Calculations on monoclinic BaTiV2O8 in C2/m with hybrid DFT (HSE06) yield a theoretical bandgap energy of 3.86 eV.
Calculations on tetragonal MgMnPt6 in P4/mmm with DFT (r2SCAN) yield a theoretical bandgap energy of 0.00 eV.
Calculations on mu-Ta7Co6 with DFT (r2SCAN) yield a theoretical bandgap energy of 0.00 eV.
With hybrid DFT (HSE06), we obtain for monoclinic MgAl6O10 in Cm a theoretical bandgap energy of 4.81 eV.
Calculations on tetragonal RbLi2SeCl in I4mm with r²SCAN+rVV10 yield a theoretical bandgap energy of 3.43 eV.
Calculations on monoclinic IrPt2B2 in C2/m with DFT (r2SCAN) yield a theoretical bandgap energy of 0.00 eV.
With hybrid DFT (HSE06), we obtain for KBaLaBr6 in P-31c a theoretical bandgap energy of 5.56 eV.
With DFT (r2SCAN), we obtain for monoclinic Sr2InSnO6 in P21/c a theoretical bandgap energy of 0.00 eV.
Calculations on Ga2Br2Cl in P-1 with hybrid DFT (HSE06) yield a theoretical bandgap energy of 2.39 eV.
Calculations on rhombohedral Ag3TaSe3S in R3m with r²SCAN+rVV10 yield a theoretical bandgap energy of 1.84 eV.
Calculations on CsLi2F3 in Cmcm with hybrid DFT (HSE06) yield a theoretical bandgap energy of 8.80 eV.
With DFT (r2SCAN), we obtain for orthorhombic CuMoO4 in Cmcm a theoretical bandgap energy of 1.11 eV.
Calculations on monoclinic K3HfS3 in C2/m with hybrid DFT (HSE06) yield a theoretical bandgap energy of 0.78 eV.
With DFT (r2SCAN), we obtain for orthorhombic Nb3Co3Ir2 in Pmmm a theoretical bandgap energy of 0.00 eV.
Calculations on triclinic C10H10Cl6CoN2 in P-1 with hybrid DFT (HSE06) yield a theoretical bandgap energy of 3.44 eV.
With DFT (r2SCAN), we obtain for rhombohedral Na2SrAg2As2 in R-3m a theoretical bandgap energy of 0.00 eV.
With DFT (r2SCAN), we obtain for rhombohedral Ce4Pa3UN8 in R-3m a theoretical bandgap energy of 0.00 eV.
With DFT (r2SCAN), we obtain for tetragonal Sr2MgRh4Sb3 in P-4m2 a theoretical bandgap energy of 0.00 eV.
With hybrid DFT (HSE06), we obtain for monoclinic ZnAuF6 in P21/c a theoretical bandgap energy of 2.11 eV.
With r²SCAN+rVV10, we obtain for rhombohedral HoH2Br in R-3m (remark: 4f levels left out) a theoretical bandgap energy of 2.00 eV.
Calculations on trigonal Hf2Ni4GaAl in P-3m1 with DFT (r2SCAN) yield a theoretical bandgap energy of 0.00 eV.
With r²SCAN+rVV10, we obtain for monoclinic Fr2AuOH in P21/m a theoretical bandgap energy of 2.47 eV.
With hybrid DFT (HSE06), we obtain for monoclinic BaSrLa2Se4 in P2/m a theoretical bandgap energy of 0.00 eV.
Calculations on monoclinic Ca2LaNi4In2 in C2/m with DFT (r2SCAN) yield a theoretical bandgap energy of 0.00 eV.